Calculated properties

## gas-phase reaction CH3NHCHCH2 → CH3NCHCH2 + H
a collision-limit estimate on ωB97M-V//PBE0-D3(BJ) with Lindemann falloff results
remark: not checked against measurements
log10 of the upper limit to the rate constant in s⁻¹ at 300 °C in 100 Pa of N2: -16.3

## anatase TiO2 with 1 Mg for Ti and 1 O vacancy in 16 formula units, lowest arrangement found, stress-free, space group Pm, the ideal anatase cell's axes a ≤ b, single domain at 0 K and fixed strain
PBEsol results
remark: the same calculation in r2SCAN+rVV10 missed its lab check; the cell is polar, so this may be a frozen ferroelectric's response
Tr(ε_static)/3: 49.2
ε_a(0): 58.8
static dielectric constant along b: 63.8
total (ionic + electronic) dielectric constant in the c direction: 24.9

## RhAl (Pm-3m), cleavage fracture on (110) planes, cut between atomic planes 2.10 Å apart, with Rh and Al outermost on both sides
RPBE on rescaled r2SCAN geometries results
remark: not checked against measurements
work of cleavage into two relaxed (1×1) surfaces: 3.26 J/m²
ideal work of separation W_sep to create two unrelaxed surfaces: 3.47 J/m²
peak cohesive stress in unrelaxed cleavage, approximated by the stress at r2SCAN's peak-stress opening: 25.5 GPa

## reaction Al(C2H5)(hfac)* → Al(C2H5)* + hfac* on Al-terminated θ-CuAl2(001), hfac: hexafluoroacetylacetonate
r2SCAN+rVV10//rev-vdW-DF2 results
remark: this method puts whole depositions too far uphill; the surface itself rearranges
energy of reaction with all species adsorbed separately: 0.50 eV

## Mo2OsB2 (Pnnm), r2SCAN structure, axes c < a < b
LAK + Boltzmann transport with a constant mean free path results
remark: not checked against measurements
three-axis average of the transverse orbital MR at a field-mean free path product of 100 T nm: 3.9 %
three-axis average of the transverse orbital MR at a field-mean free path product of 1000 T nm: 71 %
longitudinal orbital magnetoresistance Δρ/ρ at Bℓ = 100 T nm, averaged over three axes: 2.3 %
longitudinal orbital magnetoresistance Δρ/ρ at Bℓ = 1000 T nm, averaged over three axes: 30 %

## TiCl4 adsorbed on bare amorphous Al2O3, coverage 0.90 per nm², reacted: split into TiCl3 (on Al and O) and Cl (on Al), 1 Ti-Cl bond opened
HSE06-D3//r2SCAN+rVV10 results
remark: not checked against measurements; one small patch, and a learned potential made the glass; other products may be lower
reactive chemisorption energy, gas-phase reference (negative = exothermic): -3.29 eV

## quartz (SiO2) (P3221), Sn dopant on a Si site complexed with a F interstitial, charge 0, spin 1/2, about C1 symmetry
DD-PBE0 on HSE06 geometries results
remark: HSE06, which gave the structure, may spread the hole too far
combined contribution of all fluorine atoms to the net spin magnetisation: 0.22 electrons
combined contribution of all oxygen atoms to the net spin magnetisation: 0.80 electrons
combined contribution of all silicon atoms to the net spin magnetisation: 0.00 electrons
combined contribution of all tin atoms to the net spin magnetisation: -0.01 electrons

## InGaZnO4 (P2/m), Hf dopant on an In site complexed with the Zn vacancy, Ga and Zn ordered in rows, charge 0, spin 1/2, on the In site with 6 O at a mean 2.19 Å, about C1 symmetry, nucleus: O with 2 Ga at 1.86 to 2.18 Å and 2 Zn at 2.01 to 2.02 Å, 2.53 Å from the atom with the most spin
HSE06 results
remark: this charge is never the stable one
p-projected spin magnetization within the atom's PAW sphere: 0.072 electrons